DFT results

At the r²SCAN Berry phase and orbital centroids level, C-doped h-BN under an applied strain of (−0.5, +2)% with dopants on B sites (0,0), (0,1), (1,0), (1,1) and N sites (0,-1), (0,0), (1,-1), (1,0) shows a Stark dipole moment of 4.60 D.